Calculated properties

Formula & Space group & Case & Functional & Remark & Surface energy [J/m2] \\
\hline
hexagonal V$_{2}$RhC & P6$_{3}$/mmc, #194 & (11-20) surface plane, 5.7-Å-thick slab & hybrid DFT (HSE06) & doubtful: it includes the strain energy of another functional's geometry & 3.06 \\
tetragonal Ta$_{8}$Au & I4/mmm, #139 & (001) surface plane, 5.1-Å-thick slab & DFT (r2SCAN) & - & 2.92 \\
trigonal V$_{2}$W$_{7}$ & P-3m1, #164 & (10-10) surface plane, 3.8-Å-thick slab & DFT (r2SCAN) & - & 3.51 \\
Y2C & P-3m1 & (11-20) surface, 8.9 Å film & DFT (r2SCAN) & - & 1.30 \\
Al2GaP2As & Imm2 & (010) surface, 5.9 Å film & DFT (r2SCAN) & - & 1.00 \\
orthorhombic MgNiIn & Pnma, #62 & (010) surface plane, 10.7-Å-thick slab & DFT (PBEsol) & - & 1.09 \\
orthorhombic V$_{2}$Ni$_{3}$ & Cmcm, #63 & (110) surface plane, 8.3-Å-thick slab & DFT (PBEsol) & - & 2.82 \\
hexagonal MgPd$_{3}$Au$_{3}$ & P6$_{3}$/m, #176 & (10-11) surface plane, 7.6-Å-thick slab & DFT (PBEsol) & - & 1.59 \\
hexagonal Ti$_{4}$AlSiC$_{2}$ & P-6m2, #187 & (11-20) surface plane, 6.1-Å-thick slab & DFT (r2SCAN) & - & 2.51 \\
BaPdSiGe2 (100) & I4mm, no. 107 & 6.8 Å thick film & r2SCAN+SOC & doubtful: it includes the strain energy of another functional's geometry & 0.78 \\
PdAl & P213 & (110) surface, 6.9 Å film & hybrid DFT (HSE06) & doubtful: it includes the strain energy of another functional's geometry & 1.83 \\
RuPdAs & F-43m & (110) surface, 10.1 Å film & HSEsol+SOC & doubtful: it includes the strain energy of another functional's geometry & 1.67 \\